a-In–Ga–Zn–O with cation ratio In:Ga:Zn = 1:3:2, Ga atom (with a share of the trapped electrons; neighbours O at 1.88, 1.88 and 1.90 Å; nearest metal Zn at 2.49 Å; 1.61 Å from the defect) at an O vacancy with one H 3.6 Å away (charge -1; as H on metal; the missing O was bonded to 1 Ga and 3 Zn; the metals nearest to the vacant site are Zn at 1.2 Å, Ga at 1.6 Å, Zn at 2.4 Å, Ga at 3.0 Å and Ga at 3.5 Å) by r2SCAN (remark: such values missed their lab check; a learned potential made the glass; metals trap two of the electrons, and in HSE06 such forms are almost never as stable as charge +1; the sign means little, as η is near 1) => ⁷¹Ga quadrupolar coupling constant C_Q 17.2 MHz, quadrupole asymmetry parameter η 0.86
theta-Al2O3 (space group C2/m), N on O's site, charge +2, at a 3-fold site of O, C1 symmetry by HSE06 at r2SCAN's lattice => N–O bond length at the defect 1.371 Å
amorphous gallium zinc oxide with an atomic Ga:Zn ratio of 1:2, Zn atom (bonded to 5 O; 3.91 Å from the defect) at an O vacancy holding one H (charge -1; as H on metal; the missing O was bonded to 1 Ga and 3 Zn; nearest metals Ga at 1.7 Å, Zn at 1.9 Å, Zn at 2.1 Å, Zn at 2.3 Å and Ga at 3.5 Å) by r2SCAN (remark: not checked against measurements; a learned potential made the glass; metals trap two of the electrons, and in HSE06 such forms are almost never as stable as charge +1; without the cell's charged background, about 0.2 eV higher per unit of positive charge; with the core hole its sign may differ) => ΔE_B(Zn 1s, initial state) with respect to the pristine-film Zn average -0.02 eV, ΔE_B(Zn 1s, initial state) with respect to the same site in the defect-free cell 0.06 eV
zinc-blende InP (space group F-43m), Cd on In's site next to Cd on In's site, charge -1, spin 1/2, about C2v symmetry, nucleus: P with 3 In at 2.54 to 2.55 Å and 1 Cd at 2.58 Å, 4.14 Å from the atom with the most spin, mean of 2 alike by r2SCAN on HSE06 geometries (remark: probably depends on the cell's size) => site spin magnetisation (Voronoi-cell integration) 0.091 electrons
ZnTe (space group F-43m), Sb on Zn's site, net spin 1 μB at charge 0 and 0 μB at charge -1 by HSE06 (remark: one vibration describes it poorly; such barriers missed their lab check, and real ones can be far lower) => classical barrier to electron trapping by the defect in charge state 0, from configuration-coordinate curves 0.15 eV, Marcus barrier height for electron trapping at the defect with charge 0 0.00 eV, ΔE_b for h⁺ capture (Marcus), initial charge state -1 0.47 eV
hydroxylated α-cristobalite SiO2(101) (single silanols, 4.9 OH/nm²), band of the O-H stretch of OH bonded to Hf (the highest in wavenumber of 3 such; one mode per cell) at the reacting site before the step Hf-O-H* + Hf(NMe2)4 → Hf-O-Hf(NMe2)3* + HNMe2 (earlier: HfCl4 binds at O-H and loses Cl as HCl, then H2O replaces the grafted group's Cl with OH, releasing HCl (three times)), 1.6 nm² supercell by r2SCAN+rVV10 => average length of the stretching bonds 0.954 Å, Cartesian spring constant between the bonded atoms along the internuclear axis 53.3 eV/Å²
polar orthorhombic (Pca21) ZrO2 with Zn on 3.12% of the cation sites and compensating vacancies on 1.56% of the O sites, (001) film at -2% biaxial strain, one quasi-random Zr31ZnO63 cell, uniform polarization reversal through the tetragonal structure by r2SCAN (remark: the same calculation in r2SCAN+rVV10 missed its lab check; real films switch at far lower fields) => ideal coercive field from the steepest point of the switching energy profile, forward 8.9 MV/cm, intrinsic E_c from the steepest slope of the path (backward) 7.0 MV/cm
Re (rhenium) (space group P6_3/mmc), vacancy-mediated Y diffusion, substituting for Re, as a complex with a vacant Re site by RPBE on r2SCAN geometries (remark: not checked against measurements) => E_m along [001] 1.94 eV, upper bound on the barrier to 3D long-range migration, E_m 1.99 eV, peak energy of the highest impurity–vacancy exchange step, measured from the most strongly bound impurity–vacancy pair 1.94 eV
Si(100)-(2×1):H, one H per surface dimer atom, reaction Si-H* + SbCl3 → Si-SbCl2* + HCl (ligand exchange on a hydrogen-ended surface), surface cell area 1.18 nm² by ωB97M-V//r2SCAN+rVV10 with a CCSD(T) cluster correction (remark: not checked against measurements; a lower path may exist) => ΔE‡ (from the adsorbed state) 2.24 eV, TS energy vs. separated reactants 1.74 eV, reverse activation energy from the adsorbed products 1.86 eV, max(E_j − E_i) over all states i and later states j of the reaction path, including the desorbed state 2.24 eV
amorphous indium gallium oxide with an atomic In:Ga ratio of 1:5, O atom (neighbours Ga at 1.82 Å (which has 4 O), Ga at 1.86 Å (5 O), Ga at 2.10 Å (5 O); 2.21 Å from the defect) at an O vacancy (charge +2; the missing O was bonded to 3 Ga; nearest metals Ga at 2.0 Å, Ga at 2.0 Å, Ga at 2.3 Å, Ga at 2.8 Å and Ga at 3.0 Å), broadening of 1 eV, energy axis shifted so the ZnO peak matches experiment by LAK with a full core hole on r2SCAN geometries (remark: such values missed their lab check; a learned potential made the glass) => onset energy of the oxygen K-edge NEXAFS spectrum at the 0.25 Mb level 531.66 eV, centroid energy of the O K-edge absorption spectrum between 528 and 548 eV 539.11 eV, location of the 1st of 3 maxima in the O K-edge absorption cross-section 534.5 eV, O K-edge absorption peak energy (2nd of 3 peaks) 538.8 eV, energy of the 3rd of 3 peaks in the O K-edge XAS spectrum 545.5 eV
reaction Ru(hfac)2(CO)2(g) + 6 HCOOH(g) → Ru(s) + 18 CO(g) + H2(g) + 12 HF(g), hfac: hexafluoroacetylacetonate by RPBE//rev-vdW-DF2 (remark: this method missed its lab check, putting depositions too far uphill) => reaction energy from total electronic energies 9.39 eV, Gibbs reaction energy at 200 °C, all gases at 1 bar each -10.17 eV, Gibbs reaction energy at 300 °C, all gases at 1 bar each -13.83 eV, Gibbs reaction energy at 400 °C, all gases at 1 bar each -17.49 eV
hydroxylated monoclinic HfO2(-111), with 2.3 terminal OH and 2.3 bridging OH per nm², band of the Hf-O stretch of OH bonded to Ga and Hf (mixed with the Ga-O stretch of OH bonded to Ga and Hf; one mode per cell) at the reacting site after the step O-H* + GaEt3 → O-GaEt2* + C2H6, 1.3 nm² cell by PBEsol (remark: the product may have lower forms) => average length of the stretching bonds 2.124 Å